- SnSiGe4C2 in Pm: GGA-PBEsol (remark: doubtful: the cell and its end members may not have kept one structure) ΔE_mix vs. Pmm2 SnSi5C2 and Pmm2 SnGe5C2 0.139 meV atom⁻¹